At the HSE level, Re substituting for Ti in tetragonal SrTiO3 in I4/mcm (1 in 8) shows a calculated HOMO-LUMO energy gap ΔEHL of 1.434 eV, a cell spin magnetic moment of 3 μB and a largest atomic spin magnetic moment of 1.564 μB.

According to r²SCAN, monoclinic SnAg2BaS2Se2 in C2, monoclinic has a unit cell dimension a of 10.85 Å, a unit cell dimension b of 7.396 Å and a lattice constant c of 7.005 Å.

At the mBEEF level, the (001) surface of orthorhombic Pt2Ta in Pnma, orthorhombic (film thickness 17.0 Å) shows an average DOS within approximately ±0.2 eV of the Fermi level of 0.487 states/eV per atom.

At the r²SCAN level, monoclinic Zn4STe3 in Cm, monoclinic shows a ΔEf of -0.6 eV/atom.

According to HSE12, the (110) surface of orthorhombic PdLa3 in Cmcm, orthorhombic (film thickness 7.3 Å) has an average DOS within approximately ±0.4 eV of the Fermi level of 1.024 states/eV per atom.

According to LAK, CaCrMoO6 in Cm has an average DOS within approximately ±0.4 eV of the Fermi level of 0.230 states/eV per atom, a spin polarization near EF of 98.48 % and a largest atomic spin magnetic moment of 1.730 μB.

According to PET-MAD-S 1.6+D3(BJ) (machine-learned potential), rhombohedral Zn4TeSe3 in R-3m, rhombohedral has a bulk modulus B of 32 GPa.

At the SCAN level, arsenic at the germanium position (next to 1 Ge and 3 Sn) in trigonal Sn5Ge7 in P3, trigonal (1 in every 21 substituted) (remark: doubtful: it includes the strain energy of another functional's geometry) shows a ΔE_sub of 0.1 eV.